tetragonal La2Mg3Sr (P4/mmm), (110) surface plane, 11.3 Å thick | v2-sregTM (remark: doubtful) | density of states within about 0.2 eV of the Fermi level: 1.118 states/eV per atom
hexagonal GaZnTa4C2 (P-6m2), (11-20) surface plane, 6.2 Å thick | HISS+SOC | density of states within about 0.2 eV of the Fermi level: 0.443 states/eV per atom
monoclinic Mo2TaS6 (Cm), freestanding sheet, number of layers: 2 | vdW-DF3-opt2 | density of states within about 0.2 eV of the Fermi level: 0.323 states/eV per atom
PdAgZnIn (F-43m), (110) surface, 4.5 Å film | GAM | density of states within about 0.2 eV of the Fermi level: 0.521 states/eV per atom
Rh5Zn4Si (P4/mmm), (110) surface, 6.2 Å film | EV93 | density of states within about 0.2 eV of the Fermi level: 0.787 states/eV per atom
CoPd2Ni5 (Immm), (001) surface, 7.5 Å film | r²SCAN | density of states within about 0.2 eV of the Fermi level: 1.058 states/eV per atom | spin polarisation near the Fermi level: -75.25 % | largest spin moment on one atom: 1.927 μB
Mg3Au2In (P4/mmm), (101) surface, 12.5 Å film | HSE03+SOC | density of states within about 0.2 eV of the Fermi level: 0.311 states/eV per atom
tetragonal WTa2C3 (I4/mmm) | r2SCAN+rVV10+SOC | density of states within about 0.2 eV of the Fermi level: 0.366 states/eV per atom
cubic AgS2 (Pa-3), (001) surface plane, 9.2 Å thick | HSE | density of states within about 0.2 eV of the Fermi level: 0.466 states/eV per atom
tetragonal IrZr2 (I4/mcm), (101) surface plane, 8.5 Å thick | LDA | density of states within about 0.2 eV of the Fermi level: 1.096 states/eV per atom
tetragonal CuRu2Ti3 (P4/mmm) | HSEsol | density of states within about 0.2 eV of the Fermi level: 0.525 states/eV per atom
tetragonal NiRh4Ir4 (I4/mmm) | HSE12s | density of states within about 0.2 eV of the Fermi level: 0.871 states/eV per atom